DFT results

We ran HSE06 on r2SCAN geometries on an O atom (neighbours Ga at 1.81 Å (which has 3 O), Zn at 1.95 Å (4 O), In at 2.08 Å (6 O); 3.07 Å from the defect) at an O vacancy holding one H (charge 0; as H on metal; the missing O was bonded to 2 Ga and 1 Zn; nearest metals Ga at 1.7 Å, Ga at 1.8 Å, Zn at 2.0 Å, Zn at 3.8 Å and In at 3.8 Å) in amorphous InGaZnO4 (remark: not checked against measurements; a learned potential made the glass; it may ionize in a larger cell; this form is never the stable one in HSE06) and found that its one-third of the trace of the ¹⁷O hyperfine tensor is -28.0 MHz, its principal value of A(¹⁷O) with the smallest magnitude is -20.1 MHz, its intermediate-magnitude ¹⁷O A-tensor principal component is -20.4 MHz and its ¹⁷O hyperfine principal value (largest in magnitude) is -43.4 MHz. When an O atom (neighbours Ga at 1.86 Å (which has 5 O), Ga at 1.86 Å (3 O), Zn at 1.99 Å (5 O); 3.25 Å from the defect) at an O vacancy (charge +1; the missing O was bonded to 3 Ga; nearest metals Ga at 1.9 Å, Ga at 2.1 Å, Ga at 2.9 Å, Ga at 3.0 Å and Zn at 3.5 Å) in amorphous Ga-Zn oxide (Ga:Zn = 5:1) is calculated with LAK on r2SCAN geometries (remark: not checked against measurements; a learned potential made the glass; this form is never the stable one in HSE06), the one-third of the trace of the ¹⁷O hyperfine tensor is -36.0 MHz, the principal value of A(¹⁷O) with the smallest magnitude is -27.8 MHz, the intermediate-magnitude ¹⁷O A-tensor principal component is -28.1 MHz and the ¹⁷O hyperfine principal value (largest in magnitude) is -52.3 MHz.